diamond cubic silicon, vacant Si lattice site, charge state +2; r2SCAN (remark: a lower structure may have been missed; this charge state may not be the stable one); silicon–vacancy separation for the 4 closest silicon atoms: 2.39 angstrom
BF3(a) → BF2(a) + F(a) on the Ru(0001) facet; RPBE//rev-vdW-DF2 (remark: the reactant is unbound in this method, so this means little); activation energy (E_a) relative to the adsorbed reactant state: 1.05 eV
TeOBr + Br channel of gas-phase TeOBr2 dissociation; B2GP-PLYP-D3(BJ)//ωB97X-D3(BJ) (remark: not checked against measurements); dissociation energy at 0 K: 2.12 eV
cyclo[CH(SiCl2)CHCHCHCH] adsorbed on Co/Si-terminated CoSi(100); r2SCAN+rVV10//rev-vdW-DF2 (remark: the same calculation in rev-vdW-DF2 missed its lab check; the slab's lower magnetic state isn't used); formation energy relative to HCl(g), SiH4(g), CH4(g) and H2(g): 2.39 eV
the aqueous cleavage of the Si-Si bond of SiH2(OH)-Si(SiH3)3 (a cluster model of silicon) by HF2⁻, 3 further explicit waters, etchant at 1 mol/L, associative path; PBE0-D3(BJ)/SMD//B3LYP-D4 (remark: this method missed its lab check); Gibbs energy ΔG of the post-reactive complex relative to the reactants at infinite separation (25 °C): -66.0 kJ mol⁻¹
Cl-passivated Si0.75Ge0.25(001)-(2×1) strained to the Si lattice constant (−1.0%), reaction SiH4(g) + Cl* → H* + SiH3Cl(g) (exchange with a surface group; the two bonds swap partners) at a surface Si atom, cell cross-section 2.36 nm² parallel to the surface; ωB97M-V//r2SCAN+rVV10 (remark: not checked against measurements; includes a rearrangement after desorption; one random arrangement of the alloy); E_des (product): 0.11 eV
wurtzite AlN:Zn (18.8% of cation sites) with compensating N vacancies (6.25% of N sites), 0 GPa, Al39Zn9N45 quasirandom supercell, single configuration; r2SCAN+rVV10; cell volume per cation: 21.62 Å3; axial ratio: 1.597; average internal parameter u: 0.3876
MoF6 adsorbate on Mo5Si3(110), Si-terminated; RPBE//rev-vdW-DF2 (remark: the same calculation in rev-vdW-DF2 missed its lab check on binding energies); harmonic free energy of adsorption at 10 Pa and 200 °C: 0.35 eV; harmonic free energy of adsorption at 10 Pa and 300 °C: 0.57 eV; harmonic free energy of adsorption at 10 Pa and 400 °C: 0.80 eV